First-principles data

Compound & Symmetry & System & Method & Binding energy for single-He insertion [eV] & Lattice volume expansion due to a single helium interstitial [Å3] & Change in total magnetic moment of the cell on adding one He atom [Bohr magnetons] \\
\hline
KTi5TaSi10As2 & No. 44 & He interstitial defect (He_i) & r2SCAN & -0.83 & 5.5 & 0.00 \\